When F on O's site next to In on Hf's site in monoclinic HfO2 (space group P21/c) (charge -1, spin 1/2, on the O site with 3 Hf at a mean 2.08 Å, about C1 symmetry, nucleus: F with 2 Hf at 2.09 to 2.18 Å, 1 In at 2.28 Å and 1 O at 2.37 Å, part of the defect, 2.28 Å from the atom with the most spin) is calculated with HSE06 (remark: this charge is never the stable one; in a test radical the isotropic part was over 25% off the all-electron value), the ¹⁹F hyperfine A-tensor eigenvalue with the smallest absolute value is 643 MHz, the middle-magnitude ¹⁹F HFC tensor principal component is 645 MHz, the ¹⁹F principal hyperfine coupling constant (largest in magnitude) is 767 MHz and the core-polarization contribution to the isotropic ¹⁹F hyperfine constant is -14.4 MHz.

We ran ωB97M-V/SMD//B3LYP-D4 on the aqueous cleavage of the Si-Ge bond of Si(OH)-Ge at a corner of a ten-atom cage cut from silicon and capped with H, as on a (111) face, with Si elsewhere (a cluster model of SiGe) by water (+3 explicit H2O, pure H2O, direct, no adduct) (remark: this method missed its lab check; the change with temperature is unreliable; ωB97M-V's barriers for Ge and SiGe are far above those from measured etch rates) and found that its ΔG‡ at 80 °C (maximum rise in G from the reactants or any prior minimum) is 84.5 kJ/mol, its log10 k (Eyring, per bond, k in s⁻¹, 80 °C, pure water) is 0.4, its ΔG‡ at 160 °C (maximum rise in G from the reactants or any prior minimum) is 98.4 kJ/mol and its log10 k (Eyring, per bond, k in s⁻¹, 160 °C, pure water) is 1.1.